Simulation summary

compound, space group, case, functional, remark, result
trigonal ordered In0.5Al0.5P, P3m1, +1.5% biaxial strain in the (0001) plane, r2SCAN meta-GGA, -, ΔE vs. the undeformed cell 5.368 meV atom⁻¹; mean in-plane stress σ∥ (positive = tensile) 2.460 GPa
anatase TiO2, I41/amd, +1.6% biaxial strain in the (001) plane, Buckingham (force field), -, ΔE vs. the undeformed cell 7.467 meV atom⁻¹; mean in-plane stress σ∥ (positive = tensile) 6.448 GPa
triclinic Sc4La3BiO12, P1, +1% biaxial strain in the (001) plane, GGA-PBEsol, -, ΔE vs. the undeformed cell 1.718 meV atom⁻¹; mean in-plane stress σ∥ (positive = tensile) 2.108 GPa
MgZrZn, P4/nmm, +2.4% biaxial strain in the (001) plane, r2SCAN meta-GGA, doubtful, ΔE vs. the undeformed cell 5.952 meV atom⁻¹
ZrTa2Rh9, P-3m1, +1% uniaxial strain along [11-20], PET-OMat-S (machine-learned potential), -, "ΔE vs. the undeformed cell 1.640 meV atom⁻¹; σ (uniaxial, tension positive) 3.447 GPa"
lithium niobate-type zinc metagermanate, -, +5.4% shear strain between [1-100] and [11-20], r2SCAN meta-GGA, -, ΔE vs. the undeformed cell 10.63 meV atom⁻¹; shearing stress 6.621 GPa
tetragonal SnSi5, I-4m2, +1.2% uniaxial strain along [110], GGA-PBEsol, -, "ΔE vs. the undeformed cell 0.997 meV atom⁻¹; σ (uniaxial, tension positive) 1.221 GPa"
trigonal WMo2O8, P-3m1, "+3% biaxial strain in the (0001) plane, other dimensions held", r²SCAN+rVV10, doubtful, ΔE vs. the undeformed cell 17.50 meV atom⁻¹
Mg4STe3, Cm, "+2% biaxial strain in the (001) plane, other dimensions held", DFT-LDA, -, ΔE vs. the undeformed cell 6.816 meV atom⁻¹; mean in-plane stress σ∥ (positive = tensile) 1.749 GPa
hexagonal SiC (silicon carbide), P-6m2, -1% uniaxial strain along [11-20], rev-vdW-DF2, -, "ΔE vs. the undeformed cell 2.044 meV atom⁻¹; σ (uniaxial, tension positive) -4.730 GPa"
zinc-blende MgSe, F-43m, -0.8% biaxial strain in the (001) plane, vdW-DF-C09, -, ΔE vs. the undeformed cell 0.477 meV atom⁻¹; mean in-plane stress σ∥ (positive = tensile) -0.364 GPa
rhombohedral MgBiO3, R-3, +1% biaxial strain in the (10-10) plane, GGA-PBEsol, -, ΔE vs. the undeformed cell 1.889 meV atom⁻¹; mean in-plane stress σ∥ (positive = tensile) 2.220 GPa